Task: estimate the r²SCAN result for Sc6Mg2Co (Amm2).
Answer: mean Bader charge (Sc) 0.88 e, mean Bader charge (Mg) -0.93 e and mean Bader charge (Co) -2.93 e

Task: estimate the r²SCAN result for O15 Pb5 Ti1 Zr4 (Cm, no. 8).
Answer: mean Bader charge (Pb) 1.38 e, mean Bader charge (Zr) 2.66 e, mean Bader charge (Ti) 2.29 e and mean Bader charge (O) -1.32 e